Compound, Space group, Functional, Remark, Result
Bi4Se3(0001)/CdSnAs2(110) junction, -, r2SCAN+rVV10, -, shortest distance across the interface 2.80 Å; interface dipole -0.336 eV
"(Ta,Gd)Ox-inserted amorphous SiO2/HfO2 (inserted cations: 75% Ta, 25% Gd)", -, r²SCAN, a learned potential made the glass, Vth shift -0.200 V; change in thickness on adding the layer 3.15 Å; energy per cation with respect to the bulk crystalline oxide 0.027 eV
In0.0625Al0.9375As0.0625P0.9375–In0.3125Al0.6875As0.0625P0.9375 heterointerface (substrate: In0.0625Al0.9375P(001)), -, HSE06+SOC, -, CBO (In0.3125Al0.6875As0.0625P0.9375 − In0.0625Al0.9375As0.0625P0.9375) 0.0804 eV; VBO (In0.0625Al0.9375As0.0625P0.9375 − In0.3125Al0.6875As0.0625P0.9375) -0.259 eV; calculated Eg(In0.0625Al0.9375As0.0625P0.9375) 2.20 eV; calculated Eg(In0.3125Al0.6875As0.0625P0.9375) 2.02 eV
orthorhombic ZrLa2O5, "Pnma, orthorhombic", PBEsol, -, bulk modulus 121 GPa